First-principles data

formula; space group; case; functional; remark; result
LaYRu6Sn4; P6/mmm, no. 191; -; WC; -; "DOS within ~0.4 eV of E_F 1.083 states/eV per atom; spin polarization near the Fermi level -7.60 %; maximum local spin moment 0.224 μ_B"
W2Ti2SeSTe6; Pm, no. 6; -; rev-vdW-DF2; -; DOS within ~0.4 eV of E_F 0.461 states/eV per atom
Hf3Nb2O10; I4/mmm; +2.4% biaxial strain in the (001) plane, other dimensions held; PBEsol; doubtful: the average over energy may be far from the value at the Fermi level itself, and can even change the other way; DOS within ~0.4 eV of E_F 0.530 states/eV per atom
TaSiC2; P6_3mc, no. 186; P3m1-type order, 50% pairs of dissimilar atoms; PBE; -; "DOS within ~0.4 eV of E_F 0.343 states/eV per atom; E_rel (reference: P3m1 ordering, 25% unlike pairs) 89.00 meV/atom"
Ta2Nb3TiC6; Pm; -3.6% uniaxial strain along [010], other dimensions held; PBEsol; -; "DOS within ~0.4 eV of E_F 0.326 states/eV per atom; energy relative to the unstrained structure 29.48 meV/atom; applied uniaxial stress (σ > 0 for tension) -24.77 GPa"
Pb2CGe; Cm, no. 8; -; LDA; -; DOS within ~0.4 eV of E_F 0.331 states/eV per atom
MnFe2Pd3Ni6; Pm; +0.75% uniaxial strain along [001]; PBEsol; -; "DOS within ~0.4 eV of E_F 0.780 states/eV per atom; spin polarization near the Fermi level -40.92 %; maximum local spin moment 3.444 μ_B; energy relative to the unstrained structure 0.428 meV/atom; applied uniaxial stress (σ > 0 for tension) 1.534 GPa"
BaSrHg10; P6/mmm; -; revTPSS; -; DOS within ~0.4 eV of E_F 0.414 states/eV per atom
W7CrN8; P3m1, no. 156; -; rSCAN; -; DOS within ~0.4 eV of E_F 0.367 states/eV per atom
Co2PtPd; P4mm, no. 99; (110) biaxial strain, ε = -1.2%; PBE; -; "DOS within ~0.4 eV of E_F 1.220 states/eV per atom; spin polarization near the Fermi level -67.54 %; maximum local spin moment 1.950 μ_B; average of the two in-plane principal stresses (tension taken as positive) -3.317 GPa"
cobalt ferrite; Fd-3m, no. 227; pressurized to 5 GPa; PBEsol; -; "DOS within ~0.4 eV of E_F 0.793 states/eV per atom; spin polarization near the Fermi level -91.33 %; maximum local spin moment 2.123 μ_B"
B2 CdAu; -; -; PBE; -; "DOS within ~0.4 eV of E_F 0.246 states/eV per atom; maximum phonon frequency at Γ (simulation cell) 135.5 cm^-1"
TaNb3Se8; P2/m, no. 10; (100) biaxial strain, ε = +1.5%; PBEsol; -; "DOS within ~0.4 eV of E_F 0.644 states/eV per atom; energy relative to the unstrained structure 4.106 meV/atom; average of the two in-plane principal stresses (tension taken as positive) 2.139 GPa"
TaSi3C4; P3m1, no. 156; -; PBE; doubtful: the average over energy may be far from the value at the Fermi level itself, and can even change the other way; DOS within ~0.4 eV of E_F 0.149 states/eV per atom
SnGeSe4; P-3m1, no. 164; [0001]–[1-100] shear strain: +3%; r²SCAN+rVV10; -; DOS within ~0.4 eV of E_F 0.201 states/eV per atom
WMo3Se3Te5; Pm, no. 6; (001) biaxial strain, ε = -3%; PBE; -; DOS within ~0.4 eV of E_F 0.309 states/eV per atom
Hf2Mo2S3Te5; Pm, no. 6; -; LDA; -; DOS within ~0.4 eV of E_F 0.414 states/eV per atom
TiRuO4; P-42_1m, no. 113; ε_biax = +1% in the (100) plane, all other strains zero; r2SCAN; -; "DOS within ~0.4 eV of E_F 0.498 states/eV per atom; energy relative to the unstrained structure 3.172 meV/atom; average of the two in-plane principal stresses (tension taken as positive) 5.244 GPa"
SrCaNi5Zn5; Cmm2, no. 35; under uniaxial strain of -3% in the [100] direction; PBE; -; "DOS within ~0.4 eV of E_F 0.566 states/eV per atom; energy relative to the unstrained structure 5.001 meV/atom; applied uniaxial stress (σ > 0 for tension) -3.222 GPa"
Ru2CoNiSi8; Cm, no. 8; under uniaxial strain of +1% in the [010] direction; PBEsol; -; "DOS within ~0.4 eV of E_F 0.305 states/eV per atom; energy relative to the unstrained structure 0.614 meV/atom; applied uniaxial stress (σ > 0 for tension) 1.566 GPa"
VSn3S4Se4; P-3m1; -3% uniaxial strain along [1-100]; LDA; -; "DOS within ~0.4 eV of E_F 0.268 states/eV per atom; spin polarization near the Fermi level 57.31 %; maximum local spin moment 1.336 μ_B"
WCo2Ni2Si7; R3m, no. 160; -; LDA; -; DOS within ~0.4 eV of E_F 0.336 states/eV per atom
Li4Mn4PAs3; Amm2, no. 38; -; PBE; -; "DOS within ~0.4 eV of E_F 0.453 states/eV per atom; spin polarization near the Fermi level -2.44 %; maximum local spin moment 1.978 μ_B"
Bi2Sr2MgCu2O8; I4/mmm, no. 139; pressurized to 4.5 GPa; PBE+D3(BJ); doubtful; DOS within ~0.4 eV of E_F 0.162 states/eV per atom